GGA-PBEsol run on Sr₂LaNbO₆ [#25] finished: m_e* = 0.55 m_0
PBE+D3(BJ) run on P-AuBr finished: m_e* = 0.72 m_0
GFN1-xTB (tight binding) run on GaB₄P₅ [#8], +1.2% biaxial strain in the (001) plane finished: m_e* = 0.10 m_0
mBJ run on Pb2TiSnO6 [I4mm] finished: m_e* = 0.46 m_0
GGA-PBE run on SnSiO4 [P2], -4.5% uniaxial strain along [010], other dimensions held finished: m_e* = 0.44 m_0
LDA run on Mg₃SeTe₂ [#156] finished: m_e* = 0.19 m_0
AM05+U run on GdYN2 [P-6m2] (remark: doubtful: the gap is so narrow that the bands may be inverted) finished: m_e* = 0.23 m_0
LAK run on PbCdSSe [#160], +3% biaxial strain in the (0001) plane finished: m_e* = 0.28 m_0
r²SCAN run on K₂ZrO₃ [#62], +6.75% shear strain between [001] and [010] finished: m_e* = 0.54 m_0
revPBE+D3(BJ) run on InGa2AlO6 [R3] finished: m_e* = 0.26 m_0
GGA-PBEsol run on In₂GaAlP₄ [#82], +2% biaxial strain in the (100) plane, other dimensions held finished: m_e* = 0.09 m_0
GGA-PBEsol run on MgSn₂Zn₅Te₈ [#156] finished: m_e* = 0.60 m_0